{"formula": "CuOs4Zr5", "sg": "P4/nmm, No. 129", "xc": "r²SCAN", "shear modulus μ [GPa]": 88, "Young's modulus of elasticity [GPa]": 229}
{"formula": "ClF2Rb", "sg": "P4/mmm, No. 123", "xc": "r2SCAN+rVV10", "net spin moment [μB/atom]": 0.0}
{"formula": "4H-BaMnO3", "case": "ion: H, by: interstitial, directions: 3", "xc": "r2SCAN (on a learned potential's structures, which DFT didn't relax again where its forces were small, with any size correction from that potential's own relaxations)", "3D percolation barrier for interstitial H migration [eV]": 0.67}
{"formula": "LiRh8", "sg": "I4/mmm, No. 139", "xc": "r²SCAN", "net spin moment [μB/atom]": 0.0}